The (223) surface of TiN (Fm-3m) (unreconstructed, vicinal to N-ended (111), second lowest-energy edge termination in PBEsol at midway chemical potentials, whose least coordinated atom is Ti with 3 neighbours, with 1.3 fewer N atoms per period than the crystal and its terraces would have) was studied in DFT-PBEsol (remark: not checked against measurements), where its work function equals 4.87 eV. As measured, TiN (Fm-3m) has a work function of 4.7 eV.